When a surface Si atom (bonded to 3 Si, and to Si of the adsorbate; 1.5 Å below the adsorbate-free surface's top heavy atom) beside reacted SiH2 (turned into H3OSi (with OH from the slab, on Si)) on Si(100)-(2×1), with one OH and one H on each dimer, and every OH on the same side of the row (coverage 0.85 per nm²) is calculated with r²SCAN+rVV10 (remark: the surface is metastable, as it has a lower form; other products may be lower), the minimum Si–Si bond length is 2.36 Å, the longest Si–Si bond is 2.41 Å and the length of the Si–Si bond to the adsorbate is 2.34 Å.